Q: What does r²SCAN give for Sn segregated to the Σ3 (111)[11̄0] symmetric tilt GB in body-centred cubic W (substitutional at W site, 5.75 solute atoms/nm²)?
A: The shortest Sn-W distance is 2.92 Å, the Bader charge of the Sn solute is 0.04 e and the expansion normal to the boundary, relative to the clean one is 0.20 Å.